Q: What does HSE06 hybrid DFT give for V4GeSn3 [P-43m, No. 215] (remark: not the ground state)?
A: The ΔHf is 0.90 eV atom⁻¹.

Q: What does rVV10 give for Lu2N [R-3m, No. 166]?
A: The ΔHf is -1.12 eV atom⁻¹.

Q: What does r2SCAN+SOC give for MgCd2Hg2Se5 [I-4m2]?
A: The ΔHf is -0.71 eV atom⁻¹.

Task: estimate the HSE06 hybrid DFT result for Au5InF8 [I-4m2, No. 119].
Answer: ΔHf -1.01 eV atom⁻¹